Computed values

When Mo$_{2}$RhCo (P4/mmm, No. 123) is calculated with RPA@r²SCAN, the ΔH$_{f}$ is -0.03 eV/atom.
We ran PET-MAD-S 1.6 (machine-learned potential) on PtSeS (P2/m, No. 10) (P2/m atomic arrangement with 58% mixed pairs) (remark: doubtful: it includes the strain energy of another functional's geometry) and found that its ΔH$_{f}$ is -0.46 eV/atom.
When Ba$_{5}$YC$_{6}$ (C2/m, No. 12) is calculated with r²SCAN (remark: doubtful: it includes the strain energy of another functional's geometry), the ΔH$_{f}$ is 1.11 eV/atom.
When CaZnGe (P63/mmc) is calculated with BEEF-vdW, the ΔH$_{f}$ is -0.52 eV/atom.
When Nb$_{2}$Pt$_{2}$GeSi (Pmc2$_{1}$, No. 26) is calculated with OFR2 (remark: doubtful: it includes the strain energy of another functional's geometry), the ΔH$_{f}$ is -0.68 eV/atom.
When RaAg$_{2}$SiS$_{4}$ (I222, No. 23) is calculated with HSE06, the ΔH$_{f}$ is -1.00 eV/atom.
We ran PET-OMat-S (machine-learned potential) on AlIr$_{2}$Cu$_{21}$ (P2/m, No. 10) and found that its ΔH$_{f}$ is -0.02 eV/atom.
When TaW$_{2}$Se$_{4}$Te$_{2}$ (P3m1, No. 156) is calculated with HSE06 (remark: doubtful: it includes the strain energy of another functional's geometry), the ΔH$_{f}$ is -0.49 eV/atom.
We ran PBEsol on USbSe (P4/nmm, No. 129) and found that its ΔH$_{f}$ is -0.72 eV/atom.
We ran PBEsol on BaRh$_{2}$B$_{2}$ (I4/mmm, No. 139) and found that its ΔH$_{f}$ is -0.47 eV/atom.
We ran vdW-DF-C09 on CsSbN$_{2}$ (Fd$\bar{3}$m, No. 227) and found that its ΔH$_{f}$ is 0.26 eV/atom.
When TiMoCo$_{6}$ (P$\bar{6}$m2, No. 187) is calculated with MACE-MPA-0 (machine-learned potential), the ΔH$_{f}$ is -0.14 eV/atom.
We ran LDA on SnW$_{3}$Se$_{5}$Te$_{3}$ (P3m1, No. 156) and found that its ΔH$_{f}$ is -0.11 eV/atom.
When Mn$_{2}$Ge (P$\bar{6}$2m, No. 189) is calculated with SCAN+rVV10 (remark: doubtful: it includes the strain energy of another functional's geometry), the ΔH$_{f}$ is -0.18 eV/atom.
When Rb2PdH6 (Fm-3m) is calculated with LDA, the ΔH$_{f}$ is -0.37 eV/atom.
We ran WC on Co$_{5}$Al$_{4}$Ge (P4/mmm, No. 123) (remark: doubtful: it includes the strain energy of another functional's geometry) and found that its ΔH$_{f}$ is -0.52 eV/atom.
When Pt$_{2}$Cu$_{3}$Ag$_{2}$ (R3m, No. 160) is calculated with vdW-DF2 (remark: doubtful: it includes the strain energy of another functional's geometry), the ΔH$_{f}$ is 0.10 eV/atom.
When PbHg$_{3}$Te$_{4}$ (Amm2, No. 38) (Imm2 ordering) is calculated with PBEsol (remark: doubtful: a label or description may not fit the structure that was computed), the ΔH$_{f}$ is -0.09 eV/atom.
We ran PBEsol+D3(BJ) on strontium indate (I4/mmm, No. 139) and found that its ΔH$_{f}$ is -2.03 eV/atom.
When Pb$_{4}$HgS$_{5}$ (I4, No. 79) is calculated with WC (remark: doubtful: it includes the strain energy of another functional's geometry), the ΔH$_{f}$ is -0.44 eV/atom.
We ran optPBE-vdW on Rh2Ni (C2/m) (remark: doubtful: it includes the strain energy of another functional's geometry) and found that its ΔH$_{f}$ is 0.05 eV/atom.
We ran LDA on Sr$_{3}$Mg$_{2}$As$_{4}$ (C2/m, No. 12) (remark: doubtful: it includes the strain energy of another functional's geometry) and found that its ΔH$_{f}$ is -1.06 eV/atom.
When PbTaO$_{3}$ (Pm$\bar{3}$m, No. 221) is calculated with PBEsol, the ΔH$_{f}$ is -2.09 eV/atom.
When Ge$_{2}$Sn$_{9}$C$_{5}$ (R3m, No. 160) is calculated with PET-OMAD-S (machine-learned potential), the ΔH$_{f}$ is 0.74 eV/atom.